Simulation summary

## Ba2RuH6 (Fm-3m), (110)-oriented surface, outermost layer 2 H, subsurface Ba2RuH2, from the bulk band edges
DFT-HSE06 results
ionization energy: 4.53 eV

## C9H10AgNO2 (P2_1), (001)-oriented surface, outermost layer H, subsurface H (out of CH), C (out of CH), H, C, C and CH, from the bulk band edges
r2SCAN+rVV10 results
ionization energy: 5.27 eV

## Ba2ZnWO6 (Fm-3m), (110) surface, ending in 2 O over Ba2ZnWO2, from the bulk band edges
DFT-r2SCAN results
ionization energy: 6.32 eV

## TlFe2Se2 (Cmcm), (021)-oriented surface, outermost layer half a plane of Fe, subsurface Se, from the bulk band edges
DFT-r2SCAN results
ionization energy: 3.65 eV

## Gd11Y5O24 (C2), (110)-oriented surface, outermost layer YO3, subsurface 2 Gd, from the bulk band edges
DFT-HSE06 results
ionization energy: 5.56 eV

## zirconium triselenide (P2_1/m), (001)-oriented surface, outermost layer 2 Se, subsurface Zr, from the bulk band edges
DFT-HSE06 results
ionization energy: 5.80 eV

## Ti3Sn2O10 (Cmm2), (110)-oriented surface, outermost layer 5 O, subsurface Ti4Sn, from the bulk band edges
DFT-HSE06 results
ionization energy: 8.60 eV

## magnesium perchlorate (P2_1/c), (010)-oriented surface, outermost layer O, subsurface Cl and O, from the bulk band edges
DFT-r2SCAN results
ionization energy: 9.98 eV

## CaZrSiO5 (C2/c), (110)-oriented surface, outermost layer O, subsurface CaSiO, O and O, from the bulk band edges
DFT-HSE06 results
ionization energy: 7.90 eV

## Li2(BH4)(NH2) (R-3), (01-12)-oriented surface, outermost layer H (out of HN), subsurface half a plane of H, H, N (out of HN) and LiH4, from the bulk band edges
DFT-HSE06 results
ionization energy: 6.88 eV

## CaB3O5(OH) (Pna2_1), (100)-oriented surface, outermost layer O, subsurface H, from the bulk band edges
DFT-r2SCAN results
ionization energy: 7.37 eV

## HfNbO4 (I4_1md), (310)-oriented surface, outermost layer 2 O, subsurface HfNb, from the bulk band edges
DFT-r2SCAN results
ionization energy: 4.22 eV

## MgCd3O4 (P-43m), (210)-oriented surface, outermost layer half a plane of Cd, subsurface O, Mg (out of MgCd) and O, from the bulk band edges
DFT-HSE06 results
ionization energy: 6.05 eV

## thallium(III) fluoride (Pnma), (100)-oriented surface, outermost layer F, subsurface 2 F, Tl and F, from the bulk band edges
DFT-HSE06 results
ionization energy: 11.89 eV

## HgCdTe2 (R3m), (10-14) surface, ending in half a plane of HgCd over 2 Te, from the bulk band edges
DFT-HSE06 results
ionization energy: 5.28 eV

## Al2TeSe4 (I4/m), (101) surface, ending in Se over Al, Se and Te, from the bulk band edges
r2SCAN+rVV10 results
ionization energy: 5.91 eV